Calculated properties

crystal  symmetry  functional  ε′(633 nm)  ε2 at 633 nm
Y4Ni3Ga16  P4/mmm, tetragonal  r2SCAN  1.0  31
Rh5Sn  C2/m, monoclinic  r2SCAN  -20  28
Sr2Ca2Pd15  R-3m, rhombohedral  r2SCAN  -5.6  19
CuAuIn2  Amm2, orthorhombic  r2SCAN  -20  21
Sr3Rh4Ge4  Immm  r2SCAN  -2.5  15
SrCuSn4  P21/m  r2SCAN  -15  28
YZr2Pb  Cmcm, orthorhombic  r2SCAN  4.3  20
LaMg5Ag2  Immm, orthorhombic  r2SCAN  -15  12
Ag6GaAl  P4/mmm, tetragonal  r2SCAN  -20  7.9
Ca5AgZn2  I4/mcm, tetragonal  r2SCAN  -11  7.4
Yb2YSbO6  P2_1/c, monoclinic  r2SCAN  6.1  0.82
NiRu4Ir5  P4/mmm, tetragonal  r2SCAN  -22  41
HfIn  P2/m, monoclinic  r2SCAN  2.8  20
NbCrMnAl  F-43m, cubic  r2SCAN  17  29
ZrNb2Si2  P4/mbm, tetragonal  r2SCAN  3.5  22
La2ZnAl7  P4mm, tetragonal  r2SCAN  -0.93  29
LaIn2Sb2  Cmcm, orthorhombic  r²SCAN+rVV10  2.3  25
La4In5  P63/mcm  r2SCAN  -9.7  19
Fe3Al  P4/mmm  r2SCAN  -0.44  19
Sc3TaRu4  I4/mmm, tetragonal  r2SCAN  7.0  22
Sr2Au4Ga3Bi  P-4m2, tetragonal  r2SCAN  -8.2  16
MgRuIr6  P4/mmm, tetragonal  r2SCAN  -21  47
Nb6IrAu  Pm-3, cubic  r2SCAN  -9.5  35
Y3PtZn3Ge2  P-62m, hexagonal  r2SCAN  9.2  19
Zr8Sb  I4/mmm  r2SCAN  -4.5  22
ScNiSn  P-62m  r2SCAN  4.1  24
SrLaPd2  Amm2, orthorhombic  r2SCAN  0.21  12
Mg2GaGe  P2_1/m, monoclinic  r2SCAN  22  17
SrAg3Ga2  C2/m, monoclinic  r2SCAN  -15  11
MnN (manganese mononitride)  P6_3/mmc, hexagonal  r2SCAN  2.2  13
Ti3V2P3  P6_3/mcm, hexagonal  r2SCAN  -3.4  25
La2Pt4AgGe3  P-4m2, tetragonal  r2SCAN  0.40  13